DFT results

crystal	case	method	remark	length of the shortest molybdenum–molybdenum bond [Å]	maximum Mo–Mo bond length [Å]	r(Mo_surf–O_ads) [Å]
clean Mo(110)	surface Mo atom (bonded to 10 Mo, and to O of the adsorbate; 0.1 Å above the adsorbate-free surface's top heavy atom; one of 6 alike) beside reacted H2O2 (split into 2 × OH (on Mo)), coverage 0.89 per nm²	r2SCAN+rVV10	other products may be lower	2.59	3.17	2.23